crystal	case	method	remark	quadrupole coupling C_Q of ²H [MHz]	field-gradient asymmetry η
amorphous InGaZnO4 with a low mass density of 5.24 g cm⁻³	H atom (of a hydroxyl; nearest O at 0.973 and 2.17 Å; its O has In at 2.17 Å (which has 6 O), In at 2.17 Å (6 O)) at interstitial H (charge +1; as a hydroxyl; nearest metals In at 2.4 Å, In at 2.6 Å, Ga at 2.9 Å, Ga at 3.0 Å and Zn at 3.2 Å)	LAK on r2SCAN geometries	such values missed their lab check, which had only other elements; a learned potential made the glass	0.279	0.06